DFT results

At the r²SCAN level, GeRhTi (Pnma) shows an optical dielectric constant (real part, 633 nm) of 3.8 and an imaginary part of the relative permittivity at 633 nm of 26.
According to r²SCAN, AsPdTm (Pnma) has an optical dielectric constant (real part, 633 nm) of 16 and an imaginary part of the relative permittivity at 633 nm of 18.
At the r2SCAN+rVV10 level, SrNiC (P4/nmm) shows an optical dielectric constant (real part, 633 nm) of -6.4 and an imaginary part of the relative permittivity at 633 nm of 8.0.
According to r²SCAN, trinickel phosphide (Pnma) has an optical dielectric constant (real part, 633 nm) of -6.5 and an imaginary part of the relative permittivity at 633 nm of 17.